First-principles data

Task: estimate the r²SCAN result for Tl3OAt (P63/mmc).
Answer: hole effective mass mh* harmonically averaged over directions 0.404 m0

Task: estimate the optB88-vdW result for Sn3Zn6Sr2 (P31m, trigonal).
Answer: average DOS within approximately ±0.4 eV of the Fermi level 0.246 states/eV per atom

Q: What does PBEsol give for Ir_Rh (site 2 of 2) in AgRh5La8 (I-4, tetragonal) (1 in 10)?
A: The average DOS within approximately ±0.4 eV of the Fermi level is 0.623 states/eV per atom.

Task: estimate the HSE06 result for Sc3P2Bi (P6_3/mmc, hexagonal).
Answer: average DOS within approximately ±0.4 eV of the Fermi level 0.297 states/eV per atom

Q: What does PBEsol give for Pt5Mo (Cmmm, orthorhombic)?
A: The average volume per atom is 15.0 Å³/atom.

Q: What does PET-OMat-S (machine-learned potential) give for Y4BSe2S (Cmmm, orthorhombic)?
A: The E_f is -1.50 eV per atom.

Task: estimate the HSE06 result for Ra substituting for K (site 3 of 3) in K2SO3 (P-3m1) (1 in 12) (remark: doubtful: the cell's symmetry or starting geometry may have kept it from a lower structure).
Answer: theoretical maximum bandgap in the neighbourhood of the Fermi energy 5.311 eV and theoretical energy separation between the highest filled and lowest empty states 0.000 eV

Task: estimate the rev-vdW-DF2 result for neutral V_Ti (site 2 of 2) in MoTiSeTe3 (P3m1, trigonal) (36-atom cell, from the pure elements).
Answer: formation enthalpy 2.89 eV

Task: estimate the r²SCAN result for Br_O in tetragonal spinel nickel rhodite (1 in 16) (remark: doubtful: the reference from which the result counts may be unsound).
Answer: substitutional energy 1.53 eV

Task: estimate the optB88-vdW result for a (10-11)-oriented Mn2SrF6 surface (P-31m, trigonal) (10.5 Å film).
Answer: electron affinity (EA) 2.43 eV

Q: What does r²SCAN give for neutral V_Nb in NbTi4N4 (I4/m, tetragonal) (36-atom cell)?
A: The average DOS within approximately ±0.4 eV of the Fermi level is 0.389 states/eV per atom.

Task: estimate the PBEsol+DMFT result for a neutral Ta vacancy in TaNbW6 (P4/mmm) (32-atom cell).
Answer: largest persistent d-electron local moment in the paramagnet 0.013 Bohr magnetons and largest unscreened (instantaneous) d-shell local moment 1.695 Bohr magnetons

Q: What does OFR2 give for Hf6ZrNbN8 (C2) (remark: doubtful: it includes the strain energy of another functional's geometry)?
A: The E_f is -1.91 eV per atom.

Q: What does HSE06 give for a (1 0 0)-oriented KHI2 surface (I4/mcm, tetragonal) (3.9 Å film)?
A: The γ_surf is 0.09 J m-2.

Task: estimate the PBEsol result for GaPdLa2 (P4/mmm, tetragonal).
Answer: elastic constant C33 77.89 GPa, elastic constant C44 18.66 GPa, isotropic Poisson ratio (VRH) 0.373, polycrystalline longitudinal sound velocity 3.469 km/s, polycrystalline shear wave velocity 1.561 km/s and Debye temperature ΘD from the average sound velocity 180.1 K

Task: estimate the PBEsol result for a neutral Al vacancy (site 9 of 9) in InAl9Sb10 (P1) (40-atom cell, from the pure elements) (remark: doubtful).
Answer: formation enthalpy 2.17 eV